{"formula": "alpha-Al2O3", "case": "nearest-neighbor Hf_{Al}–H_{i} pair, charge -1, C1 but nearly C3 symmetry, local vibrational mode: the highest of 3, mainly a stretch of Hf-H", "xc": "RPBE at r2SCAN's lattice", "harmonic wavenumber ν̃ [cm-1]": 2363}
{"formula": "a-SiO2 terminated by OH at an areal density of 4.1 nm⁻²", "case": "band of the rock of CH3 bonded to Si (2 modes per cell) at the reacting site after the step O-H* + SiMe2(NMe2)2 → O-SiMe(NMe2)2* + CH4, in-plane cell area of 1.5 nm²", "xc": "r2SCAN+rVV10", "remark": "such values missed their lab check in r2SCAN+rVV10; one small patch, and a learned potential made the glass; the product may have lower forms", "intensity-weighted mean harmonic frequency [cm-1]": 801}
{"formula": "diamond-cubic Ge", "case": "C_{i}, at the measured lattice, charge +1, C2v symmetry, local vibrational mode: the 2nd highest of 2", "xc": "r2SCAN", "harmonic wavenumber ν̃ [cm-1]": 727, "harmonic vibrational frequency (64-site supercell, single k-point) [cm-1]": 744, "ω_harm (¹²C → ¹³C at the defect's C) [cm-1]": 701}
{"formula": "diamond cubic Si", "case": "nearest-neighbor Pt_{Si}–H_{i} pair, charge +1, Cs symmetry, local vibrational mode: the highest of 2, mainly a stretch of Pt-H", "xc": "r2SCAN", "remark": "the structure may be metastable in r2SCAN; may depend on the cell's size and k-points", "harmonic wavenumber ν̃ [cm-1]": 1769, "harmonic wavenumber with deuterium substituted for the hydrogen atom of the defect [cm-1]": 1255}
{"formula": "hydroxylated monoclinic HfO2(-111) with terminal and bridging OH densities of 2.3 and 2.3 nm⁻² respectively", "case": "band of the antisymmetric C-H stretch of CH3 bonded to O (6 modes per cell) at the reacting site after the step O-H* + Hf(OMe)4 → O-Hf(OMe)3* + MeOH, in-plane cell area of 1.3 nm²", "xc": "PBEsol", "remark": "such values missed their lab check in r2SCAN+rVV10; the product may have lower forms", "intensity-weighted mean harmonic frequency [cm-1]": 2983}
{"formula": "4H-SiC(0001), with one OH on each top Si atom", "case": "gain peak (mostly the O-H stretch of weakly hydrogen-bonded OH bonded to Si) in the infrared difference spectrum (after less before, reacting groups only, field normal to the surface, 20 cm-1 line width) of the step O-H* + SiMe3(NMe2) → O-SiMe3* + HNMe2, 1.0 nm² cell", "xc": "r2SCAN+rVV10", "remark": "an idealized termination; the product may have lower forms", "band position (harmonic approximation) [cm-1]": 3691}
{"formula": "β-Si3N4(0001) with surface densities of 6.0 nm⁻² for NH2 and 6.0 nm⁻² for NH", "case": "gain peak (mostly the antisymmetric N-H stretch of hydrogen-bonded NH2 bonded to Hf and Si) in the infrared difference spectrum (after less before, reacting groups only, field normal to the surface, 20 cm-1 line width) of the step N-H* + Hf(OMe)4 → N-Hf(OMe)3* + MeOH, in-plane cell area of 1.5 nm²", "xc": "r2SCAN+rVV10", "remark": "such values missed their lab check in r2SCAN+rVV10; the product may have lower forms", "band position (harmonic approximation) [cm-1]": 3505}
{"formula": "wurtzite GaN", "case": "nearest-neighbor N_{i}–N_{i} pair, charge +2, Cs symmetry, local vibrational mode: the 7th highest of 8 found about its light atoms, shared by the defect's N and N, in a phonon gap", "xc": "r2SCAN", "remark": "its lab check passed, but had no case like this; the defect has a further local mode, which wasn't calculated", "harmonic wavenumber ν̃ [cm-1]": 438, "vibrational frequency in the harmonic approximation with both defect N atoms labeled as ¹⁵N rather than ¹⁴N [cm-1]": 426}
{"formula": "gaseous LaFCl2", "case": "name: dichlorofluorolanthanum", "xc": "ωB97X-D3(BJ)", "harmonic vibrational wavenumber (mode 1 of 6, in increasing order) [cm-1]": 32, "harmonic vibrational wavenumber (mode 2 of 6, in increasing order) [cm-1]": 74, "harmonic vibrational wavenumber (mode 3 of 6, in increasing order) [cm-1]": 109, "harmonic vibrational wavenumber (mode 4 of 6, in increasing order) [cm-1]": 326, "harmonic vibrational wavenumber (mode 5 of 6, in increasing order) [cm-1]": 343, "harmonic vibrational wavenumber (mode 6 of 6, in increasing order) [cm-1]": 535}